Calculated properties

Formula; Space group; System; Functional; Remark; Result
wurtzite aluminum nitride; #186; Sc_Al–Ge_Al pair, charge 0, spin 1/2, about C1 symmetry, nucleus: Al with 4 N at 1.88 to 1.89 Å, 3.17 Å from the atom with the most spin; r2SCAN on HSE06 geometries; "this charge is never the stable one; the isotropic part lacks core polarization"; "isotropic ²⁷Al hyperfine coupling a 32.8 MHz; axial ²⁷Al hyperfine coupling b (A∥ = a + 2b) 2.10 MHz"
h-boron nitride; #194; N_B–Mg_B pair, at the measured lattice, charge +2, spin 1/2, about C1 symmetry, nucleus: N with 3 B at 1.44 to 1.46 Å, 2.41 Å from the atom with the most spin; HSE06; -; "isotropic ¹⁴N hyperfine coupling a 7.35 MHz; axial ¹⁴N hyperfine coupling b (A∥ = a + 2b) 2.84 MHz; quadrupole coupling eQVzz/h of ¹⁴N 0.31 MHz; field-gradient asymmetry η 0.67; net spin on the atom (in its Voronoi cell) 0.047 electrons; net s spin on the atom (in its PAW sphere) 0.003 electrons"
BiSbTe3; P2/m; Sr on Bi's site, an ordered alloy; HSE06; -; "distance from the Sr atom to its nearest neighbour, Te (charge -1) 3.23 Å; displacement of the Sr atom from the lattice site (charge -1) 0.02 Å"
PtAl; #198; unsupported 1.22-nm-thick nanosheet with (100) faces, made, 10 atomic layers thick, Al/Pt termination on both sides, each cut 0.92 Å above the adjacent Al/Pt layer, ordered N adsorption on the top side at a coverage of 4.2 atoms/nm²; r2SCAN; the adsorbed layer is unstable against desorbing as molecules; "height of N above the film's highest atom 0.70 Å; shortest distance from adsorbed N to Al 1.80 Å; shortest distance from adsorbed N to Pt 2.05 Å"
hexagonal lanthanum oxide; -; O_i–Si_La pair, charge -1, at a 4-fold site of O, C1 but nearly Cs symmetry, local vibrational mode: the 3rd highest of 5; r2SCAN; "its lab check passed, but had no case like this; the structure may be metastable in r2SCAN"; "harmonic wavenumber 792 cm-1; harmonic wavenumber (³⁰Si in place of ²⁸Si at the defect's Si) 781 cm-1"
gaseous Mo(CH3O)2Cl2; -; -; ωB97M-V//ωB97X-D3(BJ); -; ground-state spin multiplicity 3
SnO2 (tin dioxide); #136; rutile-type structure, uniaxial tension along [001], other stresses relaxed; r2SCAN; -; "stiffness of the softest long-wavelength acoustic wave (at 15% tensile strain) 24.9 GPa; stiffness of the softest long-wavelength acoustic wave (at 20% tensile strain) 14.1 GPa"
cleavage of SiH2I2* into SiHI2* and H* on the (111) face of Ni/Si-terminated NiSi predosed with 1.9 Me-amd per square nanometre; -; 1.54 nm² cell, Me-amd: N,N'-dimethylacetamidinate; RPBE//rev-vdW-DF2; "not checked against measurements; a pose with a barely broken bond is lower; an adsorbed state may be short-lived; it may split as it lands; the layer rearranges into a higher form than its reference, and a lower one may exist; the search may have missed a lower arrangement of the layer"; reaction energy (each species adsorbed separately) -1.35 eV
the reactant complex of the gas-phase ligand exchange RuHCl(CO)3 + BH3 → RuH2(CO)3 + BH2Cl; -; singlet; ωB97X-D3(BJ); -; "Ru-Cl distance (bond that the reaction breaks) 2.36 Å; Ru-Cl Mayer bond order (bond that the reaction breaks) 0.91; B-H distance (bond that the reaction breaks) 1.28 Å; B-H Mayer bond order (bond that the reaction breaks) 0.71; Ru-H distance (bond that the reaction forms) 1.87 Å; Ru-H Mayer bond order (bond that the reaction forms) 0.27"
theta-Al2O3; C2/m; Hf on Al's site next to N on O's site, charge -1, spin 1/2, on the Al site with 6 O at a mean 1.93 Å and the O site with 4 Al at a mean 1.93 Å, about Cs symmetry, nucleus: Al with 4 O at 1.75 to 1.80 Å, 2.98 Å from the atom with the most spin, mean of 2 alike; PBEsol on HSE06 geometries; the isotropic part lacks core polarization; "isotropic ²⁷Al hyperfine coupling a 50.6 MHz; axial ²⁷Al hyperfine coupling b (A∥ = a + 2b) 7.35 MHz"
α-cristobalite SiO2(101) with 4.9 single silanols per nm²; -; "band of the O-H stretch of weakly hydrogen-bonded OH bonded to Si (the lower in wavenumber of 2 such; one mode per cell) at the reacting site before the step O-H* + Ir(EtCp)(cod) → O-Ir(cod)* + EtCpH (cod = 1,5-cyclooctadiene), 1.6 nm² cell"; r2SCAN+rVV10; such values missed their lab check in r2SCAN+rVV10; "harmonic wavenumber 3697 cm-1; harmonic wavenumber with D in place of H 2693 cm-1"
single Ge vacancy in the near-interface region of GeO2 on (001)-oriented Ge; -; distance to interface 2: 8.4 Å, within Ge, site coordination: 4 Ge, Fermi level: Ge VBM, reference phase: Ge; r2SCAN; "one site in one model; not converged with the cell's size; not checked against measurements"; "formation energy (charge +1) 3.36 eV; formation energy (charge -1) 2.76 eV; formation energy (charge -2) 2.76 eV; formation energy (charge -3) 3.24 eV"
bare rutile TiO2(110); -; ordered monolayer of the alcohol C18H38O (R-OH → RO* + H*, R = octadecyl, H* on a surface anion), 3.49 molecules per nm², 2 per cell; rev-vdW-DF2; "this kind of calculation missed its lab check; sensitive to the slab's thickness; such changes were mostly too negative; protons moved, so the layer isn't quite the equation's product"; change in work function on coating (the step in the vacuum level, with no band bending) -1.69 eV
bare GaN(10-10); -; recoil ejection of N from the surface, kick along the outward normal to the N atom, which has 4 N-Ga bonds to the surface and lies 0.91 Å below the highest atom, 0.99 nm² cell at 0 K, one trajectory after a recoil of 9.16 eV; r2SCAN molecular dynamics; -; "force pulling the N back (at 4.89 fs) 2.54 eV/Å; force pulling the N back (at 10.14 fs) 2.88 eV/Å; force pulling the N back (at 14.96 fs) 4.48 eV/Å; force pulling the N back (at 21.94 fs) 2.51 eV/Å; force pulling the N back (at 30.68 fs) 2.41 eV/Å; force pulling the N back (at 42.5 fs) 1.72 eV/Å"
CH3 adsorbed on the (10-11) facet of Ni2Al3 with Al as the terminating layer; -; -; optB88-vdW//rev-vdW-DF2; the same calculation in rev-vdW-DF2 missed its lab check; "adsorption energy (negative if bound) -2.64 eV; formation energy (against CH4(g) and H2(g)) -0.23 eV"
Si–O bond cleavage in Si(OSiH3)(OH)2-OSiH3 (a cluster model of SiO2) by F⁻ in aqueous solution; -; no extra explicit H2O, [etchant] = 1 M, associative mechanism; LC-ωPBE-D3(BJ)/SMD//B3LYP-D4; "this method missed its lab check; with so few waters the separated reactants lie too high, so the etchant seems too reactive"; "Gibbs energy of the reactant complex relative to the separated reactants (25 °C) -37.1 kJ/mol; Gibbs energy of the first transition state relative to the separated reactants (Si-F forms, 25 °C) -16.2 kJ/mol; Gibbs energy of the intermediate relative to the separated reactants (adduct, 25 °C) -43.0 kJ/mol; Gibbs energy of the second transition state relative to the separated reactants (Si-O breaks, 25 °C) 3.2 kJ/mol; Gibbs energy of the product complex relative to the separated reactants (25 °C) -25.0 kJ/mol"
Zr-site W in amorphous Zr41Si11N48; -; mean value over the sites sampled; RPBE on r2SCAN geometries; "not checked against measurements; a learned potential made the glass; sites were chosen for an easy hop of the host's atom"; "binding energy to a neighbouring Zr vacancy (positive if they attract) 0.17 eV; activation energy of the vacancy hop relative to Zr's own (barrier difference less binding) -0.24 eV"
amorphous In-Ga oxide (In:Ga = 1:5); -; "O atom (bonded to 3 Ga; 3.17 Å from the defect) at interstitial H (charge -1; as a hydroxyl; nearest metals Ga at 2.4 Å, In at 2.6 Å, Ga at 2.7 Å, Ga at 2.9 Å and Ga at 2.9 Å)"; r2SCAN; "such values missed their lab check; a learned potential made the glass; metals trap two of the electrons, and in HSE06 such forms are almost never as stable as charge +1"; "quadrupole coupling C_Q of ¹⁷O 6.99 MHz; field-gradient asymmetry η 0.31"
fluorinated monoclinic HfO2(-111), with 18.3 F per nm²; -; "ligand transfer F* + Al(CH3)3 → CH3* + AlF(CH3)2, which hands CH3 to a top Hf atom (originally bonded to 5 F and 3 O; already with 1 CH3 in place of as many F), 1.31 nm² cell"; RPBE//r2SCAN+rVV10; "not checked against measurements; a surface atom is also pulled from its site; the starting surface has a lower form; the surface is metastable, as it has a lower form"; reaction energy (from the separated reactants to the adsorbed products, before desorption) -1.30 eV
t-ZrO2:Pr (P42/nmc) with 12.5% Pr on the cation sublattice and 3.12% charge-compensating V_O on the O sublattice; -; zero pressure, one Zr28Pr4O62 SQS; PBEsol; not checked against measurements; mean optical permittivity 5.45
HfZrO4 (HZO); #7; N_O–La_Zr pair, polar ortho. phase, Hf and Zr (001) planes stacked alternately, O site of coordination number 3, net charge +2, C1 defect symmetry; RPBE at r2SCAN's lattice; -; mean distance from N to 2 O neighbours (for the defect's N) 1.478 Å
GaN (wurtzite), Ca content 8.33% and Ti content 8.33% of cation sites; -; -2% biaxially strained (0001) film, disorder represented by a single Ga40Ca4Ti4N48 SQS, concerted polarization flip through the flat-layered hexagonal structure; r2SCAN+rVV10; -; "volume per cation site (at the transition state) 22.92 Å³; c/a ratio (at the transition state) 1.655; computed band gap (at the transition state) 2.09 eV"
SiH4 on nickel-terminated δ-Ni2Si(100) (axes b < a < c) with a pre-existing chlorine coverage of 5.7 atoms per nm²; -; slab area 1.05 × 10⁻¹⁴ cm² per cell; optB88-vdW//rev-vdW-DF2; the same calculation in rev-vdW-DF2 missed its lab check on clean surfaces; "adsorption energy (negative if bound) -1.32 eV; change in adsorption energy from the clean surface (positive if weaker) 0.23 eV"
homogeneous gas-phase addition reaction W((CH3)3CN)2(N(CH3)2)2 + N2H4 → W((CH3)3CNH)((CH3)3CN)(N(CH3)2)2(NH2NH); -; -; transition-state theory with Eckart tunneling on r2SCAN-D4//ωB97X-D3(BJ); "not checked against measurements; may be far slower at low pressure"; "log10 of the rate constant in cm³ molecule⁻¹ s⁻¹ (100 °C, high-pressure limit) -25.1; log10 of the rate constant in cm³ molecule⁻¹ s⁻¹ (200 °C, high-pressure limit) -23.3; log10 of the rate constant in cm³ molecule⁻¹ s⁻¹ (300 °C, high-pressure limit) -21.9; log10 of the rate constant in cm³ molecule⁻¹ s⁻¹ (400 °C, high-pressure limit) -21.0"
(2×2)-O/Ru(0001), 0.25 ML in hcp hollow sites; -; "band of the antisymmetric C-H stretch of CH3 bonded to N (the 2nd highest in wavenumber of 3 such; 2 modes per cell) at the reacting site after the step Hf(NMe2)4 → Hf(NMe2)3* + NMe2*, computational cell 1.0 nm² in area"; r2SCAN+rVV10; "such values missed their lab check in r2SCAN+rVV10; the product may have lower forms"; "harmonic wavenumber (intensity-weighted mean) 2994 cm-1; anharmonic wavenumber (Morse estimate) 2863 cm-1; harmonic wavenumber with D in place of H 2216 cm-1"
amorphous phase of In-Ga-Zn-O with 1:2:1 cation stoichiometry; -; "O atom (bonded to 2 Ga and 1 Zn; 3.98 Å from the defect) at interstitial H (charge +1; as a hydroxyl; nearest metals Ga at 2.4 Å, Zn at 2.6 Å, Ga at 2.7 Å, Ga at 3.3 Å and In at 3.4 Å)"; LAK on r2SCAN geometries; "such values missed their lab check; a learned potential made the glass"; quadrupole coupling C_Q of ¹⁷O 4.87 MHz
aqueous-phase H3O⁺-promoted hydrolysis of the Si–O linkage in SiH3-OH; -; microsolvated by 3 extra waters, 1 mol/L etchant, associative route; DLPNO-CCSD(T)/CBS//B3LYP-D4 plus ωB97M-V/SMD solvation; "this method missed its lab check; the change with temperature is unreliable; probably too high, as the hydronium must stay beside the bond"; "log10 of the Eyring rate per bond in s⁻¹ (80 °C, 1 mol/L of etchant) 4.5; log10 of the Eyring rate per bond in s⁻¹ (160 °C, 1 mol/L of etchant) 4.7"
a free-standing (100) film of 6 cation layers cut from polar orthorhombic (Pca21) ZrO2; -; polar axis c, 1×2 cell, bare, doped with 2 Dy for Zr and 1 O vacancy per 51 Å² cell, dopants in the second cation layer; r2SCAN on r2SCAN+rVV10 geometries; "the same calculation in r2SCAN+rVV10 missed its lab check; the doped film is only metastable; the doped film is only metastable with the dopants in the middle; includes a rearrangement of a face with the dopants in the middle"; segregation energy from the film's middle (negative if favorable) -0.109 eV per Dy
Σ3 (110) twist grain boundary in fcc Au; -; -; RPBE; not checked against measurements; work of separation 0.94 J/m²
amorphous indium-gallium oxide (3:1 In:Ga); -; "O atom (bonded to 3 In; 2.44 Å from the defect) at an O vacancy holding two H (charge 0; as two H on metals; the missing O was bonded to 3 In and 1 Ga; nearest metals Ga at 2.1 Å, In at 2.2 Å, In at 2.2 Å, In at 2.3 Å and In at 3.6 Å)"; HSE06 on r2SCAN geometries; "such values missed their lab check; a learned potential made the glass"; quadrupole coupling C_Q of ¹⁷O 3.73 MHz
amorphous gallium-zinc oxide (2:1 Ga:Zn); -; "Ga atom (bonded to 5 O; 3.30 Å from the defect) at an O vacancy holding one H (charge +1; as H on metal; the missing O was bonded to 2 Ga and 1 Zn; nearest metals Ga at 1.7 Å, Zn at 2.0 Å, Ga at 2.5 Å, Zn at 2.9 Å and Ga at 3.1 Å)"; HSE06 on r2SCAN geometries; "such values missed their lab check; a learned potential made the glass; includes a lasting rearrangement of the glass"; quadrupole coupling C_Q of ⁷¹Ga 18.0 MHz
Na2Si2O5 glass; -; one triplet O2 molecule, solute at rest in its lowest-energy site in one amorphous cell, centred 2.8 Å from the nearest atom of the solute-free host, minimum solute–host separation r(O–Na) = 2.62 Å; r2SCAN+rVV10; "a learned potential made the glass; the search can miss sites where the gas takes an electron or reacts"; "harmonic wavenumber of the guest with the glass held still (highest mode) 1590 cm-1; harmonic wavenumber of the guest with the glass held still (2nd highest mode) 150 cm-1; harmonic wavenumber of the guest with the glass held still (3rd highest mode) 110 cm-1; harmonic wavenumber of the guest with the glass held still (4th highest mode) 100 cm-1; harmonic wavenumber of the guest with the glass held still (5th highest mode) 80 cm-1; harmonic wavenumber of the guest with the glass held still (6th highest mode) 70 cm-1"